| Compound | Space group | Functional | Γ-point frequency of the computational cell's topmost phonon branch [1/cm] |
|---|---|---|---|
| BaAl2SnO6 | R-3, rhombohedral | vdW-DF2 | 592.4 |